## CaRhIrGa2 (P4/nmm, tetragonal)
r²SCAN results
electric field gradient V_zz at Ca: 0.36 ×10²¹ V/m²
Ca quadrupolar asymmetry parameter η_Q: 0.00
absolute value of eQV_zz/h at the calcium nucleus: 0.354 MHz
Ca NQR frequency ν_NQR (highest line): 0.076 MHz
electric field gradient V_zz at Rh: 8.95 ×10²¹ V/m²
Rh quadrupolar asymmetry parameter η_Q: 0.00

## Ag3Au2In2 (C2/m, monoclinic)
r²SCAN results
electric field gradient V_zz at In: -3.19 ×10²¹ V/m²
In quadrupolar asymmetry parameter η_Q: 0.63
absolute value of eQV_zz/h at the indium nucleus: 59.6 MHz
In NQR frequency ν_NQR (highest line): 9.61 MHz

## LaAu5Ga2 (Immm, orthorhombic)
r²SCAN results
electric field gradient V_zz at La: 8.32 ×10²¹ V/m²
La quadrupolar asymmetry parameter η_Q: 0.89
absolute value of eQV_zz/h at the lanthanum nucleus: 41.5 MHz
La NQR frequency ν_NQR (highest line): 8.13 MHz
electric field gradient V_zz at Ga: 7.02 ×10²¹ V/m²
Ga quadrupolar asymmetry parameter η_Q: 0.38

## Rb2NaCo(CN)6 (P2_1/c, monoclinic)
r²SCAN results
electric field gradient V_zz at Rb: -1.91 ×10²¹ V/m²
Rb quadrupolar asymmetry parameter η_Q: 0.64
absolute value of eQV_zz/h at the rubidium nucleus: 6.17 MHz
Rb NQR frequency ν_NQR (highest line): 3.29 MHz
electric field gradient V_zz at Na: -0.177 ×10²¹ V/m²
Na quadrupolar asymmetry parameter η_Q: 0.81